A Mo_Si center in Si (most favourable atomic arrangement for each defect charge) was studied in HSE06, where its relaxation volume in charge state -1 with the Fermi level at the valence band maximum equals 4.4 Å3, its relaxation volume ΔV_rel of the -1 charge state, Fermi energy at the conduction band edge equals 7.2 Å3, its lowest (most negative or least positive) strain derivative of the formation energy among defect orientations, (001) biaxial tension, charge state -1, Fermi level at the valence band maximum equals -46 meV/%, its (dE_f/dε_∥)_max over orientations, (001) biaxial strain, tension positive, q = -1, EF = E_VBM equals -9 meV/%, its lowest slope of formation energy vs. tensile strain among defect orientations, uniaxial stress along [110], charge -1, Fermi level at the valence band maximum equals -21 meV/% and its formation energy change per unit tensile strain under [110] uniaxial stress, highest value over orientations, q = -1, EF at the valence band maximum equals -4 meV/%.

trisilylamine adsorbed on bare α-Al2O3(0001) (coverage 0.73 per nm², reacted: split into Si3NH8 (on Al and O) and H (on Al), 1 Si-H bond opened) was studied in HSE06-D3//r2SCAN+rVV10 (remark: not checked against measurements; other products may be lower), where its reactive chemisorption energy, gas-phase reference (negative = exothermic) equals -2.90 eV.

A nearest-neighbor V_O–N_O pair in monoclinic Ga2O3 (charge +2, spin 1/2, on the O site with 4 Ga at a mean 2.01 Å and the O site with 3 Ga at a mean 1.87 Å, about C1 symmetry, nucleus: Ga with 3 O at 1.83 to 1.87 Å and 1 N at 1.90 Å, 1.9 Å from the atom with the most spin) was studied in HSE06, where its ⁶⁹Ga nuclear quadrupole coupling eQV_zz/h equals 13.0 MHz, its asymmetry of the EFG tensor equals 0.54, its local spin population from Voronoi analysis equals -0.001 electrons, its local s-channel spin population (PAW-sphere projection) equals -0.007 electrons, its site-projected net spin of p character (PAW sphere) equals -0.009 electrons and its Nd↑ − Nd↓ in the atom's PAW sphere equals 0.009 electrons.

A Cr_In center in bixbyite In2O3 (charge +1, spin 1, on the In site with 6 O at a mean 2.19 Å, about C2 symmetry, nucleus: In with 6 O at 2.16 to 2.30 Å, 3.79 Å from the atom with the most spin, mean of 2 alike) was studied in PBEsol on HSE06 geometries (remark: the isotropic part lacks core polarization), where its ¹¹⁵In isotropic hyperfine constant equals 19.3 MHz and its anisotropic ¹¹⁵In hyperfine interaction constant b (A∥ = a + 2b) equals 0.55 MHz.

Tl on In's site at the intrinsic stacking fault on (111) in InP (space group F-43m) (charge 0) was studied in r2SCAN (VASP) (remark: not checked against measurements), where its segregation energy at the site closest to the fault plane (negative = bound) equals 0.008 eV and its segregation energy at the lowest-energy site near the fault (negative = bound) equals 0.000 eV.

Within r2SCAN, an O atom (bonded to 3 In; to 4 In without the defect; 2.81 Å from the defect) at an O vacancy (charge +2; the missing O was bonded to 3 In; nearest metals In at 2.2 Å, In at 2.3 Å, In at 2.3 Å, In at 3.6 Å and In at 3.6 Å) in amorphous InGaO_x (In/Ga = 3/1) (remark: not checked against measurements; a learned potential made the glass; without the cell's charged background, about 0.2 eV higher per unit of positive charge; with the core hole its sign may differ) is found to have an initial-state O 1s binding energy relative to the average for oxygen in the defect-free film of 0.22 eV and an initial-state oxygen 1s core-electron binding energy minus that of the same atom without the defect of 0.10 eV.

Within optB86b-vdW on r2SCAN geometries, a Ta_W center in Si2 W1 (space group I4/mmm) (remark: not checked against measurements; may not be converged with the cell's size) is found to have an E_sol(Ta), μ_Ta = E_bulk(Ta), μ_W = E_bulk(W) of -0.26 eV.

an isolated neutral Al–Ca atom pair (lowest state found, E(AB) − E(A) − E(B)) was studied in scalar-relativistic CCSD(T) (remark: not checked against measurements), where its E_int at R = 1.1 Å equals 54.77 eV, its E_int at R = 1.2 Å equals 37.13 eV, its E_int at R = 1.3 Å equals 25.55 eV, its E_int at R = 1.4 Å equals 18.10 eV, its E_int at R = 1.5 Å equals 13.22 eV and its E_int at R = 1.6 Å equals 9.910 eV.

Within r2SCAN+rVV10, the reaction SiH3CH3(g) → SiH2CH3* + H* (dissociative adsorption) at the two atoms of one dimer (bare Si and bare Si) on clean Si(001)-(2×1) with one C substituted at the closest like top-layer site that is not bonded to the reaction site (2.36 nm² surface cell) (remark: not checked against measurements) is found to have an adsorption energy of the reactant before it reacts (negative values mean binding) of -0.58 eV and an E_rxn (product vs. separated reactants) of -2.37 eV.

Within r2SCAN, an O atom (bonded to 1 In and 2 Ga; 2.18 Å from the defect) at interstitial H (charge +1; as a hydroxyl; nearest metals Ga at 2.4 Å, Ga at 2.4 Å, Zn at 2.4 Å, Ga at 2.7 Å and Zn at 2.9 Å) in amorphous multicomponent oxide with In, Ga and Zn cations in a mole ratio of 1:2:1 (remark: not checked against measurements; a learned potential made the glass; without the cell's charged background, about 0.2 eV higher per unit of positive charge; with the core hole its sign may differ) is found to have an initial-state O 1s binding energy relative to the average for oxygen in the defect-free film of -0.13 eV and an initial-state oxygen 1s core-electron binding energy minus that of the same atom without the defect of 0.08 eV.

the reaction Mo(Cp)* + H* → Mo* + CpH* on Mo/Si-terminated tetragonal MoSi2(110) was studied in optB88-vdW//rev-vdW-DF2 (remark: this method puts whole depositions too far uphill), where its ΔEr (each adsorbed species calculated separately) equals 1.38 eV.

gaseous YEtCl2 (name: dichloro(ethyl)yttrium) was studied in ωB97M-V//ωB97X-D3(BJ) (remark: not checked against measurements), where its vertical ionization energy equals 9.02 eV, its adiabatic ionization energy equals 8.08 eV, its electron affinity (vertical) equals 0.60 eV, its adiabatic electron affinity (AEA) for forming the rearranged anion equals 0.94 eV and its vertical detachment energy of the isomerized anion equals 1.27 eV.